DFT results

sodalite-type Al6Sr4O12Te
functional: r²SCAN
powder SHG coefficient: 0.95 pm/V
maximum SHG coefficient d for parallel pump and harmonic polarizations: 1.29 pm/V
n: 1.708
Miller's delta: 0.134 pm/V

sodium platinum fluoride Na2PtF6 (P321)
functional: r²SCAN
powder SHG coefficient: 0.00 pm/V
maximum SHG coefficient d for parallel pump and harmonic polarizations: 0.01 pm/V
Miller's delta: 0.002 pm/V

half-Heusler SnCoV
functional: r²SCAN
powder SHG coefficient: 181 pm/V
maximum SHG coefficient d for parallel pump and harmonic polarizations: 248 pm/V
n: 5.247
Miller's delta: 0.010 pm/V

zinc beryllium telluride Zn3BeTe4 (I-42m)
functional: r²SCAN
powder SHG coefficient: 30.6 pm/V
maximum SHG coefficient d for parallel pump and harmonic polarizations: 41.8 pm/V
Miller's delta: 0.106 pm/V

Ag2SiS3 (Cc)
functional: r²SCAN
powder SHG coefficient: 12.8 pm/V
maximum SHG coefficient d for parallel pump and harmonic polarizations: 21.4 pm/V
Miller's delta: 0.090 pm/V

indium selenide In2Se3 (I41md)
functional: r²SCAN
powder SHG coefficient: 5.29 pm/V
maximum SHG coefficient d for parallel pump and harmonic polarizations: 12.4 pm/V
Miller's delta: 0.068 pm/V

barium bismuth oxide Ba4Bi2O (I4mm)
functional: r²SCAN
powder SHG coefficient: 26.5 pm/V
maximum SHG coefficient d for parallel pump and harmonic polarizations: 49.0 pm/V
Miller's delta: 0.055 pm/V

IrSbTe (P213)
functional: r²SCAN
powder SHG coefficient: 28.2 pm/V
maximum SHG coefficient d for parallel pump and harmonic polarizations: 38.5 pm/V
n: 4.221
Miller's delta: 0.006 pm/V